Calculated properties

With LDA, we obtain for Se substituting for Te (site 2 of 2) in Y6As2PTe3 (space group P-1) (1 in 9) a density of states within about 0.4 eV of the Fermi energy of 0.352 states/eV per atom.

Calculations on the Cu1 Hf1 Pd2 (110) surface (space group #123) (9.4 Å thick film) with PBEsol (remark: doubtful) yield a density of states within about 0.2 eV of the Fermi energy of 0.401 states/eV per atom.